First-principles data

compound, symmetry, system, theory, remark, result
amorphous TiO2 surface with an OH density of 4.1 nm⁻², -, "reaction O-H* + HfCl4 → O-HfCl3* + HCl at a full inhibitor layer of trimethoxy(propyl)silane (bound by Si(nPr)(OMe)3 + H* → SiC5H13O2* + CH4O; 2.0 per nm²), cell footprint 1.46 nm²", optB88-vdW//r²SCAN+rVV10, not checked against measurements; one patch of a glass that a learned potential made, reaction energy (from the separated reactants to the separated products) -1.04 eV
Nb, Im-3m, "interstitial O, most stable site, O next to 6 Nb, O taken from H2O with release of H2", RPBE on rescaled r²SCAN geometries, the same calculation in r2SCAN missed its lab check on heats of solution, solution energy (without zero-point energy) -1.04 eV; solution energy (with zero-point energy from r2SCAN) -1.25 eV
pristine NiAl (110) facet, -, "surface Al atom (bonded to 6 Ni and 4 Al, and to Cl of the adsorbate; level with the adsorbate-free surface's top heavy atom; one of 3 alike) beside reacted PCl3 (split into P (on Al and Ni) and 3 × Cl (on Al and Ni)), adsorbate coverage of 1.08 per nm²", RPBE ΔSCF on r²SCAN+rVV10 geometries, "its lab check passed, but had no case like this; its calibration, in a metal, may not carry over; other products may be lower", "core-level Al 2p3/2 binding energy (from the Fermi level, calibrated to one measured line) 72.83 eV"
amorphous HfO2 surface with an OH density of 6.7 nm⁻², -, "reaction O-H* + Ru(EtCp)2 → O-Ru(EtCp)* + EtCpH (Ru(EtCp)2 = bis(ethylcyclopentadienyl)ruthenium) at a full inhibitor layer of acetylacetone (enol) (bound by Hacac + OH* → C5H7O2* + H2O; 3.3 per nm²), cell footprint 1.19 nm²", HSE06-D3(BJ)//r²SCAN+rVV10, "not checked against measurements; a surface atom is drawn up, over an unknown barrier; one patch of a glass that a learned potential made", reaction energy (from the separated reactants to the adsorbed products) 3.46 eV; reaction energy (from the separated reactants to the separated products) 4.13 eV
gas-phase dissociative ionization e⁻ + Si(NMe2)2(OiPr) → Si(NMe2)(OiPr) + NMe2⁺ + 2 e⁻, -, -, B2GP-PLYP-D3(BJ)//ωB97X-D3(BJ), "not checked against measurements; a ground state's spin is unsure; the ion is taken intact, though it has a lower isomer", thermochemical threshold energy at 0 K 10.71 eV
"Si0.5Ge0.5(100)-(2×1), with one H on each dimer atom", -, "band of the antisymmetric Mo-O stretch of O bonded to Mo (one mode per cell) at the reacting site after the step Si-H* + MoO2Cl2 → Si-MoO2Cl* + HCl, 1.2 nm² cell", PBEsol, "not checked against measurements; one random arrangement of the alloy; the product may have lower forms; rough, from few k-points", "infrared intensity (per cell, summed over both in-plane directions) 180 km/mol"
polar orthorhombic (Pca21) Hf0.5Zr0.5O2 with Ga on 6.25% of the cation sites and compensating vacancies on 1.56% of the O sites, -, "(001) film at -3% biaxial strain, one quasi-random Hf15Zr15Ga2O63 cell, uniform polarization reversal through the tetragonal structure", r²SCAN+rVV10, not checked against measurements, "switching barrier 69.3 meV per formula unit; energy of the reversed state relative to the start, with the dopants left in place 38.5 meV per formula unit; spontaneous polarization (half the charge switched along c) 55.4 μC/cm²"
SiI2* decomposition to SiI* + I* on the Si termination of C49-TiSi2(021) in the a < c < b cell setting, -, -, harmonic transition-state theory on RPBE//rev-vdW-DF2, an adsorbate has partly split; the saddle has no imaginary mode on a rigid slab, log10 of the forward rate constant in s⁻¹ (200 °C) 12.1; log10 of the forward rate constant in s⁻¹ (300 °C) 12.1; log10 of the forward rate constant in s⁻¹ (400 °C) 12.1